Task: estimate the DFT (r2SCAN) result for an O atom (bonded to 2 In and 2 Ga; 3.16 Å from the defect) at interstitial H (charge -1; as H on metal; nearest metals Ga at 1.6 Å, In at 2.6 Å, Zn at 2.7 Å, In at 3.4 Å and Ga at 3.6 Å) in underdense amorphous InGaZnO4 of density 4.75 g/cm³ (remark: not checked against measurements; a learned potential made the glass; usually not the lowest form at this charge; without the cell's charged background, about 0.2 eV higher per unit of positive charge; with the core hole its sign may differ).
Answer: initial-state O 1s binding energy relative to the average for oxygen in the defect-free film -0.14 eV and change in the atom's initial-state O 1s binding energy on introducing the defect -0.54 eV